DFT results

formula, space group, functional, V/N [Å3/atom]
V6TaMo, P4/mmm, DFT (r2SCAN), 14